MgBePb2P4 (I-4) was studied in PET-OMAD-S (machine-learned potential), where its incompressibility equals 59 GPa.
GaISe (P21/m, No. 11) was studied in PBEsol+D3(BJ) (remark: doubtful: it relaxed to a cell whose proportions differ from the given one's by over 8%), where its incompressibility equals 22 GPa.
Within PET-OMat-S (machine-learned potential), Hf2NZn (Cmcm, No. 63) is found to have an incompressibility of 151 GPa.
Ca2LaY (P4mm) was studied in DFT-PBEsol, where its incompressibility equals 25 GPa.
Within DFT-PBEsol, Ag2F8LaSc (I4/mmm, No. 139) is found to have an incompressibility of 86 GPa.
Within rev-vdW-DF2, SbP5 (Cm) is found to have an incompressibility of 32 GPa.
BaLaO (P4/nmm, No. 129) was studied in HSE12s, where its incompressibility equals 22 GPa.
CaMg3Te4 (Pm-3m, No. 221) was studied in DFT (LDA), where its incompressibility equals 50 GPa.
Ti3W5 (I-4m2) was studied in DFT-PBEsol, where its incompressibility equals 235 GPa.
Ga2GeMgN4 (I-42m, No. 121) was studied in DFT-r2SCAN, where its incompressibility equals 183 GPa.
Within SevenNet-l3i5 (machine-learned potential), C2MoSi (P63mc, No. 186) is found to have an incompressibility of 272 GPa.
Within DFT-PBEsol, Al2O9Sr3Zr (P-3m1, No. 164) is found to have an incompressibility of 158 GPa.